With DFT (r2SCAN), we obtain for Na₂Ta₇Nb₂C₉ [I4/mmm] a magnetization M of 0.00 μB/atom.